{"compound": "AlB4N5", "space_group": "No. 119", "system": "at 7.5 GPa", "method": "r²SCAN", "theoretical band gap [eV]": 3.89}
{"compound": "AlB2N2P", "space_group": "No. 156", "method": "r2SCAN+D3(BJ)", "lattice constant a [Å]": 2.654, "lattice constant c [Å]": 20.32, "density [g/cm³]": 2.882, "mean distance to the nearest neighbour [Å]": 1.765}
{"compound": "Rb3Sc2AlSb3H3", "space_group": "R3", "method": "r²SCAN", "lattice constant a [Å]": 8.093, "lattice constant c [Å]": 18.98, "density [g/cm³]": 3.432, "mean distance to the nearest neighbour [Å]": 2.296}
{"compound": "AgRb2GaF6", "space_group": "P-3m1", "method": "ωB97X", "theoretical band gap [eV]": 9.94}
{"compound": "Ba4Nb2O9", "space_group": "P63/m", "method": "HSE06", "theoretical band gap [eV]": 5.17}
{"compound": "Sc6Co3InGa2", "space_group": "No. 65", "method": "GGA-PBEsol", "mean distance from Ga to its 12 nearest neighbours [Å]": 3.012}
{"compound": "ordered Cs0.5Rb0.5SrBi", "space_group": "No. 99", "method": "LDA", "energy of formation [eV/atom]": -0.75}
{"compound": "ordered Sc0.75Ga0.25N", "space_group": "No. 65", "system": "-1.5% biaxial strain in the (010) plane", "method": "r²SCAN", "remark": "without LO-TO splitting", "top optical phonon [cm-1]": 701}
{"compound": "defect chalcopyrite manganese thiogallate", "system": "+1.5% biaxial strain in the (001) plane", "method": "GGA-PBEsol", "largest spin moment on one atom [μB]": 4.121, "energy relative to the unstrained cell [meV/atom]": 1.427, "mean in-plane stress, positive in tension [GPa]": 0.714}
{"compound": "ordered Cs0.5Rb0.5I", "space_group": "No. 123", "method": "r²SCAN", "remark": "doubtful", "hole mass (harmonic mean over directions) [m_e]": 0.973}
{"compound": "Cs2RhClBr5", "space_group": "No. 107", "method": "HSE12s", "net moment [μB/atom]": 0.11}
{"compound": "Ir3Zn", "space_group": "No. 123", "method": "r²SCAN", "volume [Å³/atom]": 14.0}
{"compound": "FeCoAl2", "space_group": "No. 225", "system": "at 15 GPa", "method": "HSE06", "theoretical band gap [eV]": 0.00}
{"compound": "Zr2AuAg", "space_group": "No. 123", "method": "GGA-PBEsol", "phonon-limited resistivity at 300 K [μΩ cm]": 22.6}
{"compound": "Sr2PtAl", "space_group": "No. 160", "method": "r²SCAN", "volume [Å³/atom]": 34.1}
{"compound": "MgYSn2", "space_group": "No. 123", "method": "r2SCAN+SOC", "energy of formation [eV/atom]": -0.52}
{"compound": "Cs2KNb3O9", "space_group": "No. 156", "method": "r²SCAN", "volume [Å³/atom]": 14.5}
{"compound": "WPdNi2Ge2", "space_group": "No. 99", "method": "r²SCAN", "energy of formation [eV/atom]": -0.10}
{"compound": "Sc2InYN4", "space_group": "No. 10", "method": "GGA-PBEsol", "remark": "doubtful", "mean lattice thermal conductivity at 300 K [W/(m K)]": 9.528, "mean lattice thermal conductivity at 300 K with a single isotope of each element [W/(m K)]": 9.532}
{"compound": "α-tantalum hemicarbide", "system": "+2.4% shear strain between [11-20] and [1-100]", "method": "r²SCAN", "mean distance to the nearest neighbour [Å]": 2.174, "shortest distance from C to its first shell of neighbours [Å]": 2.174, "longest distance from C to its first shell of neighbours [Å]": 2.205}
{"compound": "KTl2TaO4", "space_group": "No. 8", "system": "-1.5% biaxial strain in the (001) plane, other dimensions held", "method": "DD-RSH-CAM", "theoretical smallest direct gap [eV]": 4.850}
{"compound": "1T-titanium diselenide", "system": "+1.2% uniaxial strain along [11-20]", "method": "PBEsol+DMFT", "largest lasting moment of a d shell in the paramagnet [μB]": 0.059, "largest instantaneous moment of a d shell [μB]": 1.468, "mass enhancement of the quasiparticles": 1.093}
{"compound": "Cu2NiSiO4", "space_group": "P2/m", "method": "HSE06", "remark": "without LO-TO splitting", "top optical phonon [cm-1]": 804}
{"compound": "TiNbSi4C6", "space_group": "No. 25", "method": "LDA", "volume [Å³/atom]": 11.2}